formula & space group & method & remark & result & measured \\
\hline
CrTiCN & R3m & PET-OMat-S (machine-learned potential) & - & elastic stiffness c44 81.62 GPa; Poisson's ratio (Hill) 0.294; longitudinal wave speed cL in a polycrystal 7.999 km/s; transverse acoustic velocity vT in polycrystalline form 4.317 km/s; ΘD (elastic) 679.6 K & - \\
TaSi4C5 & R3m & PET-MAD-S 1.6 (machine-learned potential) & - & elastic stiffness c44 109.4 GPa; Poisson's ratio (Hill) 0.217; longitudinal wave speed cL in a polycrystal 8.664 km/s; transverse acoustic velocity vT in polycrystalline form 5.207 km/s; ΘD (elastic) 768.8 K & - \\
wurtzite InAs & P6_3mc & GFN1-xTB (tight binding) & - & elastic stiffness c44 11.31 GPa; Poisson's ratio (Hill) 0.373; estimated Vickers hardness (empirical correlation) 2.217 GPa; longitudinal wave speed cL in a polycrystal 3.600 km/s; transverse acoustic velocity vT in polycrystalline form 1.619 km/s; ΘD (elastic) 178.8 K & InAs (F-43m): Poisson's ratio 0.28 (polycrystal), longitudinal speed of sound 4.35 km/s, transverse speed of sound 2.35 km/s, Debye temperature 249 K (bulk value); InAs (sphalerite, F-43m): Vickers hardness 3.3 GPa \\
PtCoAl & P3m1 & PET-OMat-S (machine-learned potential) & - & elastic stiffness c44 64.69 GPa; Poisson's ratio (Hill) 0.319; longitudinal wave speed cL in a polycrystal 4.719 km/s; transverse acoustic velocity vT in polycrystalline form 2.431 km/s; ΘD (elastic) 339.6 K & - \\
ordered Sn0.5Ge0.5Se0.5Te0.5 & P4/mmm & PET-OMat-S (machine-learned potential) & - & elastic stiffness c44 13.37 GPa; Poisson's ratio (Hill) 0.271; longitudinal wave speed cL in a polycrystal 3.646 km/s; transverse acoustic velocity vT in polycrystalline form 2.042 km/s; ΘD (elastic) 223.1 K & - \\
CoCu3 & P6_3/mmc & PET-OMat-S (machine-learned potential) & - & elastic stiffness c44 49.10 GPa; Poisson's ratio (Hill) 0.343; longitudinal wave speed cL in a polycrystal 5.026 km/s; transverse acoustic velocity vT in polycrystalline form 2.459 km/s; ΘD (elastic) 363.0 K & - \\
MnCuTe2 & P-3m1 & PET-OMat-S (machine-learned potential) & - & elastic stiffness c44 11.52 GPa; Poisson's ratio (Hill) 0.402; longitudinal wave speed cL in a polycrystal 3.203 km/s; transverse acoustic velocity vT in polycrystalline form 1.296 km/s; ΘD (elastic) 156.2 K & - \\
BaSrZr2O6 & P4/mmm & rigid-ion Morse (force field) & - & elastic stiffness c44 75.59 GPa; Poisson's ratio (Hill) 0.263; longitudinal wave speed cL in a polycrystal 7.429 km/s; transverse acoustic velocity vT in polycrystalline form 4.212 km/s; ΘD (elastic) 570.7 K & - \\
Th2Fe17 & R-3m & MACE-MPA-0 (machine-learned potential) & - & elastic stiffness c44 57.55 GPa; Poisson's ratio (Hill) 0.313; longitudinal wave speed cL in a polycrystal 4.649 km/s; transverse acoustic velocity vT in polycrystalline form 2.425 km/s; ΘD (elastic) 336.0 K & - \\
GaAlNP & P3m1 & PBEsol & doubtful & elastic stiffness c44 49.20 GPa; Poisson's ratio (Hill) 0.286; estimated Vickers hardness (empirical correlation) 8.285 GPa; longitudinal wave speed cL in a polycrystal 6.929 km/s; transverse acoustic velocity vT in polycrystalline form 3.794 km/s; ΘD (elastic) 505.9 K & - \\
ordered Ga0.5Al0.5Bi & P-4m2 & PBE & doubtful & elastic stiffness c44 19.09 GPa; Poisson's ratio (Hill) 0.314; longitudinal wave speed cL in a polycrystal 3.014 km/s; transverse acoustic velocity vT in polycrystalline form 1.571 km/s; ΘD (elastic) 162.3 K & - \\
Ga2AsBi & P-4m2 & PET-OMat-S (machine-learned potential) & doubtful: the cell is unstable against strain in DFT & elastic stiffness c44 32.99 GPa; Poisson's ratio (Hill) 0.247; longitudinal wave speed cL in a polycrystal 3.566 km/s; transverse acoustic velocity vT in polycrystalline form 2.068 km/s; ΘD (elastic) 223.6 K & - \\